Calculated properties

[DFT (r2SCAN)] wolframite-type nickel molybdate, Lu substitutional on Mo (Lu_Mo), 1 in every 8 substituted (remark: not the ground state): ΔE_sub = 0.7 eV
[DFT (r2SCAN)] awaruite (FeNi3), (311) surface plane, 4.2 Å thin film: E_vac − EF = 4.6 eV
[DFT (r2SCAN)] GaAlZn2Au4La2 (C222): electronic density of states near the Fermi level (within about 0.4 eV) = 0.580 states/eV per atom, alloy formation enthalpy from the I-4m2 parent compounds LaAu2ZnAl and LaAu2ZnGa = -1.961 meV per atom
[hybrid DFT (HSE06)] CdPb2O2I2 (C2/m), 2D sheet, 2 layers thick: IP = 6.1 eV
[DFT-PBEsol] (11-20)-oriented Nb3TiC2As2 surface (P3m1), 8.2 Å thin film: electronic density of states near the Fermi level (within about 0.2 eV) = 0.562 states/eV per atom
[hybrid DFT (HSE06)] chromium aluminum selenide (CrAlSe3) (P21/m): computed Eg = 1.6 eV
[vdW-DF2] L12 Fe3Ga (Pm-3m), Bi substituting for Ga, 1 in 8: electronic density of states near the Fermi level (within about 0.4 eV) = 0.724 states/eV per atom, spin polarisation in the vicinity of the Fermi level = -29.57 %, net μ_spin per cell = 53.95 Bohr magnetons, maximum site-projected spin moment = 2.303 Bohr magnetons
[DFT (r2SCAN)] AuCu3 (P63/mmc), Ni substituting for Cu, 1 in 18: cell parameter a = 5.276 Å, lattice parameter c = 4.300 Å, doped-site bond distance d_avg, averaged over the 12 nearest neighbours = 2.621 Å, relative change in volume per atom = -0.437 %
[DFT (r2SCAN)] Sc4BiSb2 (I-42d): cell parameter a = 8.782 Å, lattice parameter c = 8.688 Å
[DFT-PBEsol] IrRhPd (P-3m1): V/N = 14 Å3/atom
[DFT (r2SCAN)] Hf-Zr-Ga-Bi compound Hf3Zr3GaBi2 (P-62m), (10-10) surface plane, 19.7 Å thin film: surface formation energy = 1.5 J/m^2
[hybrid DFT (HSE06)] Au-Cu-In compound AuCu2In4, (100) surface slab, approximately 11 Å thick, indexed in the ordered unit cell, with Ag on the outermost In sites: computed Eg = 0.0 eV
[hybrid DFT (HSE06)] Sr-Zn-Sn compound Sr3Zn2Sn4 (C2/m), (010) surface plane, 9.3 Å thin film (remark: doubtful: it includes the strain energy of another functional's geometry): surface formation energy = 0.7 J/m^2
[r²SCAN+rVV10] scandium aluminum silicide (ScAl2Si2) (P-3m1), (10-11) surface plane, 9.3 Å thin film: E_vac − EF = 3.7 eV
[hybrid DFT (HSE06)] Au-Zn compound Au3Zn (P-6m2), (11-20) surface plane, 8.7 Å thin film (remark: doubtful): electronic density of states near the Fermi level (within about 0.2 eV) = 0.186 states/eV per atom
[DFT (r2SCAN)] Sc3BPb (R-3m), Mg substitutional on Pb (Mg_Pb), 1 in every 7 substituted: cell parameter a = 6.630 Å, lattice parameter c = 8.126 Å, doped-site bond distance d_avg, averaged over the 12 nearest neighbours = 3.320 Å, relative change in volume per atom = 0.756 %
[DFT-PBEsol] Ta-Nb-Mo-Mn compound TaNbMoMn (P4mm), (110) surface plane, 13.2 Å thin film: electronic density of states near the Fermi level (within about 0.2 eV) = 0.864 states/eV per atom
[DFT-PBEsol] Ca2PBr (R-3m): cell parameter a = 4.179 Å, lattice parameter c = 20.80 Å, calculated density = 3.025 g/cm3, mean distance to the closest neighbouring atom = 2.892 Å, mean separation ⟨d⟩ between calcium and its 6 closest neighbors = 2.982 Å
[HISS] Rb3BAs2 (C2/c): computed min. direct gap = 2.570 eV
[r²SCAN+D3(BJ)-ATM] rubidium titanium chloride (Rb3TiCl6) (R-3): net spin moment = 0.1 μB/atom
[hybrid DFT (HSE06)] Cu-Zn compound Cu7Zn (Fm-3m), neutral vacancy on the Zn sublattice (V_Zn), 32 atoms per supercell: electronic density of states near the Fermi level (within about 0.4 eV) = 0.241 states/eV per atom
[BEEF-vdW] In2GaTe2Se (C2), S substituting for Se, 1 in 5: ΔE_sub = 0.0 eV
[DFT-PBEsol] barium indium telluride (BaIn2Te4) (Cccm), Bi substitutional on Te (Bi_Te) (site 1 of 2), 1 in every 16 substituted: net μ_spin per cell = 1 Bohr magnetons, maximum site-projected spin moment = 0.334 Bohr magnetons
[hybrid DFT (HSE06)] Ti-Mo-Ni compound Ti2MoNi (P4/mmm) (remark: doubtful): average Fermi velocity = 4.350 10⁵ m/s
[DFT-PBEsol] Ti-Bi compound TiBi2 (Fddd), (010) surface plane, 5.1 Å thin film: E_vac − EF = 4.0 eV
[hybrid DFT (HSE06)] Mg-Pd-Sn compound Mg2Pd3Sn2 (R3m), Li substitutional on Pd (Li_Pd) (site 2 of 3), 1 in every 12 substituted: electronic density of states near the Fermi level (within about 0.4 eV) = 0.322 states/eV per atom
[hybrid DFT (HSE06)] 4H-ZnS (P63mc), W substituting for Zn (site 1 of 2), 1 in 16: cell parameter a = 3.842 Å, lattice parameter c = 12.56 Å, doped-site bond distance d_avg, averaged over the 4 nearest neighbours = 2.345 Å, relative change in volume per atom = 0.479 %
[hybrid DFT (HSE06)] sodium platinum telluride (Na2PtTe2) (Cmc21), (010) surface plane, 11.4 Å thin film: surface formation energy = 0.4 J/m^2
[DFT (r2SCAN)] (001)-oriented lead sesquioxide surface (P21/c), 3.6 Å thin film: IP = 5.7 eV
[DFT (LDA)] TaAsO5, (100) surface slab, approximately 10 Å thick, indexed in the ordered unit cell, with Se on the outermost O sites: IP = 5.7 eV
[PET-OMat-S (machine-learned potential)] lanthanum gold germanide (LaAu3Ge) (Cm): bulk modulus B0 = 86 GPa
[rev-vdW-DF2] tantalum tungsten vanadium sulfide (TaWV2S8) (P3m1), neutral vacancy on the S sublattice (v_S) (site 6 of 8), 36 atoms per supercell: electronic density of states near the Fermi level (within about 0.4 eV) = 0.484 states/eV per atom, spin polarisation in the vicinity of the Fermi level = -3.54 %, net μ_spin per cell = 3.215 Bohr magnetons, maximum site-projected spin moment = 0.703 Bohr magnetons